We ran DFT (r2SCAN) on ScPd3Au3 (R-3) and found that its volume is 16.6 Å³ per atom.
When NbLi4CsO5 (P-1) is calculated with DFT (r2SCAN), the formation energy is -2.40 eV per atom.
When EuRb2Cl4 (I4/mmm) is calculated with r2SCAN+rVV10 shifted to the HSE06 gap, the refractive index at 589 nm (across c) is 1.62 and the refractive index at 589 nm (along c) is 1.59.
We ran DFT (r2SCAN) on In6Co4Mg (I-42m) and found that its resistivity times mean free path along worst axis is 104 ×10⁻¹⁶ Ω m².
We ran r2SCAN+rVV10 on PaCs2SI5 (I4mm) and found that its mean Bader basin volume (Cs) is 41.0 Å³, its mean Bader basin volume (Pa) is 20.5 Å³, its mean Bader basin volume (S) is 40.4 Å³ and its mean Bader basin volume (I) is 49.7 Å³.
When ZnIrNiY2 (Imm2) is calculated with DFT (r2SCAN), the colour CIELAB (L*) is 75, the colour CIELAB (a*) is 0.00, the colour CIELAB (b*) is -1 and the colour CIELAB (C*) is 1.
We ran r2SCAN+U on CaMn2O4 (I41/a) and found that its effective density of valence states at 300 K is 8.5e+19 per cm³, its distance to the next valence band of its spin is 0.06 eV and its distance to the valence top of the other spin is 1.03 eV.
We ran DFT (r2SCAN) on Ni6CoCr2 (Fmmm) and found that its formation energy is 0.07 eV per atom.
When Mg2CrO5B (Pbam) is calculated with r2SCAN+U shifted to the HSE06 gap, the refractive index at 589 nm (along a) is 1.82, the refractive index at 589 nm (along b) is 1.79 and the refractive index at 589 nm (along c) is 1.85.
When Pt2SrSbAs (P4/nmm) is calculated with DFT (r2SCAN), the electrons per atom (filled shells, Pt 5d) is 9.1, the band centre from the Fermi level (filled shells, Pt 5d) is -3.57 eV, the electrons per atom (filled shells, Sb 5s) is 1.7, the band centre from the Fermi level (filled shells, Sb 5s) is -10.15 eV, the electrons per atom (filled shells, Sb 5p) is 3.7 and the band centre from the Fermi level (filled shells, Sb 5p) is -3.90 eV.
When AlCo2Si (P4/mmm) is calculated with DFT (r2SCAN), the site moments (Co) is 0.75 μB and the site moments (Al) is -0.03 μB.
We ran DFT (r2SCAN) on Ni2PdPtGe2 (P4mm) and found that its interband ε2 (3 eV) is 13 and its interband ε2 (5 eV) is 8.4.
We ran DFT (r2SCAN) on ekanite (ThCa2Si8O20) and found that its bulk over shear modulus is 2.41, its longitudinal sound speed is 7.63 km/s, its transverse sound speed is 3.94 km/s, its mean sound speed is 4.41 km/s, its Debye temperature is 551 K and its minimum lattice thermal conductivity is 1.5 W/(m K).
When AlMn8CrTa2 (Cm) is calculated with DFT (r2SCAN), the formation energy is 0.00 eV per atom.
When IrSc2Si2 (C2/m) is calculated with DFT (r2SCAN), the mean interband ε2 from 800 to 2500 nm is 25.
We ran DFT (r2SCAN) on Ni4Li3Ge4 (I-43m) and found that its wavelength (dip in reflectance) is 630 nm and its reflectance (dip in reflectance) is 43 %.
When C15H13N3O2 (P-1) is calculated with r2SCAN+rVV10, the bulk modulus is 12 GPa.
When Th4EuAs5 (C2/m) is calculated with r2SCAN+rVV10, the mean Bader basin volume (Eu) is 19.9 Å³, the mean Bader basin volume (Th) is 23.7 Å³ and the mean Bader basin volume (As) is 31.3 Å³.
When Ag2U3S8 (C2/m) is calculated with r2SCAN+rVV10, the effective density of valence states at 300 K is 1.9e+20 per cm³, the distance to the next valence band of its spin is 0.38 eV and the distance to the valence top of the other spin is 0.41 eV.
When DyTlSe2 (R-3m) is calculated with r2SCAN+rVV10, the bulk over shear modulus is 1.70, the longitudinal sound speed is 3.29 km/s, the transverse sound speed is 1.89 km/s, the mean sound speed is 2.10 km/s, the Debye temperature is 205 K and the minimum lattice thermal conductivity is 0.42 W/(m K).
We ran DFT (r2SCAN) on Cr2PdPt5 (Pbam) and found that its sizes of spin moments (with spin-orbit coupling, Cr) is 3.26 μB.
We ran DFT (r2SCAN) on PdCsH3 (P6_3/mmc) and found that its width of hyperbolic range is 2.51 eV and its mean interband ε2 from 800 to 2500 nm is 3.6.
When RhCrO4 (Cmmm) is calculated with r2SCAN+U, the mean interband ε2 from 800 to 2500 nm is 13.
When CrSc2MnO6 (P2_1/c) is calculated with r2SCAN+U, the distance to the next valence band of its spin is 0.25 eV.